First-principles data

Ta(110) on a polar orthorhombic hafnia-structured HfO2(110) substrate by r2SCAN+rVV10 with HSE06 band edges → φ_Bn 2.08 eV